We ran r2SCAN on Pt_Al in sapphire (Al2O3) (charge -3, atom: Al with 6 O at 1.77 to 2.24 Å, 3.0 Å from the defect) and found that its ground-state q_Bader(Al) is 2.50 e and its Bader charge difference Δq of Al (defective minus pristine crystal) is -0.01 e.